Computed values

Cd₂PbRb₂Te₄ (C2/m), with the lattice vectors of Rb₂PbCd₂Se₄
functional: HSE06
theoretical smallest direct gap: 1.795 eV